Simulation summary

When tetragonal Sr3Ag2Fe2O5Se2 (I4/mmm) is calculated with DFT (r2SCAN), the effective mass of conduction electrons within the a–b plane is 17 m_e.
When BaMoSbO6 (P312) is calculated with r2SCAN+U, the effective mass of conduction electrons within the a–b plane is 7.7 m_e and the c-axis electron effective mass is 22 m_e.
We ran r2SCAN+rVV10 on monoclinic Cs2TmNpSe4 (P2/m) and found that its electron effective mass along [010] is 0.30 m_e, its electron effective mass m* along a direction tilted 3° from the reciprocal axis a* is 0.48 m_e and its effective mass of electrons at an angle of 3° to the crystallographic c axis is 0.60 m_e.
When monoclinic C13H12O4 (P21) is calculated with r2SCAN+rVV10, the electron effective mass along [010] is 5.8 m_e and the electron mass 13° off the a-axis is 48 m_e.
When orthorhombic BaCu6Ge2S8 (Pbcm) is calculated with DFT (r2SCAN), the c-axis electron effective mass is 0.23 m_e, the electron effective mass along the a axis is 0.25 m_e and the electron effective mass along [010] is 0.27 m_e.
We ran DFT (r2SCAN) on trigonal PmTiSbO6 (P-31c) and found that its effective mass of conduction electrons within the a–b plane is 1.1 m_e.
When monoclinic sodium phosphite (P21/c) is calculated with DFT (r2SCAN), the effective mass of electrons at an angle of 11° to the crystallographic c axis is 0.95 m_e, the electron effective mass m* along a direction tilted 11° from the reciprocal axis a* is 2.2 m_e and the electron effective mass along [010] is 5.6 m_e.
When triclinic C15H10ClNO2 (P-1) is calculated with r2SCAN+rVV10, the electron effective mass me* at 13° to [1−10] is 3.1 m_e and the electron effective mass me* at 15° to [110] is 7.8 m_e.
When trigonal KNaNbBr6 (P-31c) is calculated with r2SCAN+rVV10, the effective mass of conduction electrons within the a–b plane is 3.3 m_e and the c-axis electron effective mass is 4.3 m_e.
We ran r2SCAN+rVV10 on monoclinic C6H13NO4 (P2/c) and found that its electron effective mass along [010] is 1.6 m_e, its electron effective mass m* along a direction tilted 26° from the reciprocal axis a* is 3.5 m_e and its electron effective mass me* at 6° to [10−1] is 6.5 m_e.
When orthorhombic CaLu2O4 (Cmcm) is calculated with DFT (r2SCAN), the electron effective mass along the a axis is 0.44 m_e, the electron effective mass along [010] is 0.78 m_e and the c-axis electron effective mass is 1.5 m_e.
We ran DFT (r2SCAN) on trigonal Rb3CmSb2O6 (P-3m1) and found that its effective mass of conduction electrons within the a–b plane is 0.77 m_e and its c-axis electron effective mass is 1.4 m_e.
We ran r2SCAN+rVV10 on triclinic C9H17NO3 (P-1) and found that its electron effective mass me* at 9° to [11−1] is 3.1 m_e, its electron effective mass me* at 19° to [1−11] is 3.8 m_e and its electron effective mass me* at 10° to [011] is 22 m_e.
We ran r2SCAN+U on monoclinic Cs4U3Si4O17 (Cm) and found that its electron effective mass along the a axis is 2.3 m_e and its electron effective mass along [010] is 5.4 m_e.
When triclinic RbSrFe2Br8 (P1) is calculated with r2SCAN+U+rVV10, the electron effective mass along [010] is 13 m_e.
We ran r2SCAN+rVV10 on monoclinic C12H20CoN6O8S2 (C2/m) and found that its effective mass of electrons at an angle of 6° to the crystallographic c axis is 2.7 m_e, its electron effective mass along [010] is 6.2 m_e and its electron effective mass m* along a direction tilted 6° from the reciprocal axis a* is 11 m_e.
When monoclinic Al4Si2O8(OH)F3 (Pc) is calculated with DFT (r2SCAN), the electron effective mass m* along a direction tilted 12° from the reciprocal axis a* is 0.45 m_e and the conduction-band effective mass normal to that direction is 0.46 m_e.
We ran r2SCAN+rVV10 on orthorhombic K2PdAs2 (Cmcm) and found that its electron effective mass along the a axis is 0.42 m_e, its c-axis electron effective mass is 3.2 m_e and its electron effective mass along [010] is 7.8 m_e.
We ran DFT (r2SCAN) on monoclinic Ra2Ag5CmS6 (C2/m) and found that its electron effective mass me* at 9° to [101] is 0.27 m_e, its electron effective mass along [010] is 0.35 m_e and its electron effective mass me* at 4° to [10−1] is 0.50 m_e.
We ran DFT (r2SCAN) on rhombohedral Na7PaO6 (R3) and found that its effective mass of conduction electrons within the a–b plane is 0.65 m_e and its c-axis electron effective mass is 0.63 m_e.
We ran r2SCAN+rVV10 on monoclinic CuGaTe4Cl4 (P21/c) and found that its electron effective mass along [010] is 0.34 m_e, its electron effective mass along a direction 13° from the reciprocal axis c* is 9.5 m_e and its electron mass 13° off the a-axis is 14 m_e.
When orthorhombic Pb2SnS4 (Cmmm) is calculated with r2SCAN+rVV10, the c-axis electron effective mass is 0.28 m_e, the electron effective mass along [010] is 0.62 m_e and the electron effective mass along the a axis is 0.83 m_e.
When orthorhombic C4H3N3O4Zn (Pca21) is calculated with r2SCAN+rVV10, the c-axis electron effective mass is 18 m_e, the electron effective mass along [010] is 26 m_e and the electron effective mass along the a axis is 50 m_e.
When orthorhombic Ca2BN2H (Pnma) is calculated with DFT (r2SCAN), the electron effective mass along the a axis is 1.0 m_e, the c-axis electron effective mass is 1.4 m_e and the electron effective mass along [010] is 1.8 m_e.